Calculations on the reaction MoO2Cl2 → MoO2Cl* + Cl* on aminated (001) surface of monoclinic HfO2 with bridging NH2 and OH densities of 3.8 and 3.8 nm⁻², respectively (1.06 nm² surface unit cell, gas-phase pressure of 10 Pa) with transition-state theory on r²SCAN+rVV10 (remark: this method missed its lab check on sticking probabilities; a lower path may exist; the product can fall back, so it assumes a further step that takes 1 s; the slab has a lower form) yield a log10(r_net / s⁻¹) per site at 150 °C, competing reactions neglected of -6.0, a log10(r_net / s⁻¹) per site at 250 °C, competing reactions neglected of -4.9, a log10(r_net / s⁻¹) per site at 350 °C, competing reactions neglected of -4.1 and a log10(r_net / s⁻¹) per site at 450 °C, competing reactions neglected of -4.7.